DFT results

a free-standing (011) film of 8 cation layers cut from polar orthorhombic (Pca21) HfO2, polar axis c, with 1 H2O taken up on each face per 37 Å² cell
functional: r2SCAN+rVV10
remark: not checked against measurements
mean bond length of OH bound to 2 cations (at the polarization's negative face): 2.19 Å
mean Bader charge of OH bound to 2 cations (at the polarization's negative face): -0.70 e